First-principles data

crystal  symmetry  system  method  remark  result
Al4SiC4  P63mc  interstitial C, in the growth that favours it most  r²SCAN with HSE06 band edges  further charges may be stable  formation energy with Fermi level in mid gap 3.53 eV
Ta3B0.5Ga1.5  P4/mbm  random alloy  r2SCAN meta-GGA  -  energy of formation -0.39 eV/atom
antiperovskite Mn3SnN  Pm-3m, No. 221  dilute Si dopant  r2SCAN meta-GGA  it replaces Sn; with a chemical potential of -0.14 eV for the replaced atom  heat of solution from its element -0.10 eV
CoSc7I12  R-3  (10-10) surface, ending in I over I, I (out of ScI), Sc (out of ScI), I, Sc, I, I, Sc and CoSc  r²SCAN+rVV10  -  surface energy 0.23 J/m2
trirutile ZnTa2O6  -  -  r2SCAN meta-GGA  -  nearest neighbours (Ta–O) 1.98 Å; nearest neighbours (Zn–O) 2.08 Å
Ca2MgSi2O7  P21/c  (10-1) surface, ending in half a plane of O over Ca, half a plane of O and Mg  r2SCAN meta-GGA  -  surface energy 1.10 J/m2
monoclinic ZrO2  P21/c  Cl on O's site next to N on O's site  r2SCAN meta-GGA  -  binding energy (positive if they attract) (Cl_O(+1) + N_O(+2) → Cl_O–N_O(+3)) 0.32 eV; binding energy (positive if they attract) (Cl_O(+1) + N_O(-1) → Cl_O–N_O(0)) 0.25 eV; binding energy (positive if they attract) (Cl_O(0) + N_O(-1) → Cl_O–N_O(-1)) 0.15 eV
stannite CuZn2GaSe4  I-42m, No. 121  fluorine replacing selenium, in the growth that favours it most  r²SCAN with HSE06 band edges  -  formation energy with Fermi level in mid gap 1.63 eV
U2Co21B6  Fm-3m, No. 225  dilute Cr dopant  r2SCAN meta-GGA  it replaces Co; with a chemical potential of 0.0 eV for the replaced atom  heat of solution from its element 0.12 eV
AgIn(SO4)2  C2/m  C on O's site, site 4i at 0.25 0 0.44  HSE06 hybrid DFT  further charges may be stable  transition level above valence band (+2/0) 1.53 eV; transition level below conduction band (+2/0) 2.78 eV; transition level above valence band (0/-1) 3.17 eV; transition level below conduction band (0/-1) 1.14 eV; transition level above valence band (-1/-2) 3.23 eV; transition level below conduction band (-1/-2) 1.08 eV
β-Si3N4  -  oxygen diffusing interstitially, neutral  HSE06 hybrid DFT  this method missed its lab check  migration barrier (along [0 0 1]) 1.34 eV
Mg3HgSe4  P-43m, No. 215  magnesium monovacancy, in the growth that favours it most  r²SCAN+rVV10 with HSE06 band edges  -  formation energy with Fermi level in mid gap 1.91 eV
CsSbH2Cl8  P-1, No. 2  interstitial antimony  r²SCAN+rVV10 with HSE06 band edges  further charges may be stable  zero phonon line (hole capture at charge 0) 1.97 eV; relaxation energy (hole capture at charge 0) 0.70 eV; mean phonon energy (hole capture at charge 0) 29 meV; lower bound on the Huang Rhys factor (hole capture at charge 0) 23.8; classical barrier to nonradiative capture (hole capture at charge 0) 0.57 eV; emission peak if radiative (hole capture at charge 0) 1.27 eV
MgMn3Ru3As4 (10-11)  P-6m2, No. 187  terminated by Ru over 3 As and, on the other side, terminated by Mg over Mn  r2SCAN meta-GGA  -  mean surface energy 1.15 J/m²; mean tensile surface stress averaged over directions -0.1 N/m
Ag3NSeO3 (11-20)  R3c, No. 161  terminated by Ag over O  r2SCAN meta-GGA  -  tensile surface stress averaged over directions 0.2 N/m
BiGaTeO6  P312, No. 149  neutral oxygen monovacancy, O-rich  r2SCAN meta-GGA  -  unrelaxed formation energy 3.95 eV; change of net moment 0.0 μB
PrCoGa (001)  Pnma, No. 62  terminated by Pr over Ga  r2SCAN meta-GGA  4f moments left out  moment within spheres of topmost atoms (Co) 1.36 μB
TlIn2Sn2Cl7  C2/m  -  r²SCAN+rVV10  -  layer ionisation energy 5.94 eV; layer electron affinity 2.91 eV; layer thickness between outermost nuclei 3.45 Å; layer spacing in the crystal 4.40 Å; shortest contact between layers 3.08 Å
CeTeCl  Pnma  (101) surface, ending in CeTe over Te  r²SCAN+rVV10  -  empty surface states below conduction bottom 0.40 eV; tensile surface stress averaged over directions 1.0 N/m
LiBeAs (100)  P4/nmm, No. 129  terminated by half a layer of LiBeAs over LiBeAs, from the bulk band edges  HSE06 hybrid DFT  -  ionization energy 4.57 eV
V2Se3  P21/m  -  r2SCAN meta-GGA  -  volume 20.0 Å³/atom
Rb2O2 (011)  Immm, No. 71  terminated by Rb over O, from the bulk band edges  HSE06 hybrid DFT  The ionisation energy lies outside the usual range, so it may be wrong  ionization energy 2.50 eV
HgCd2SeS2  Cmc21, No. 36  nitrogen replacing sulfur, in the growth that favours it most  r²SCAN+rVV10 with HSE06 band edges  -  formation energy with Fermi level at valence band top (charge +3) 3.85 eV; formation energy with Fermi level at valence band top (charge +2) 3.89 eV; formation energy with Fermi level at valence band top (charge -1) 4.56 eV
TaSe2  P63/mmc, No. 194  layer: kind 2 of 2  HSE06 hybrid DFT  -  calculated layer band gap 0.66 eV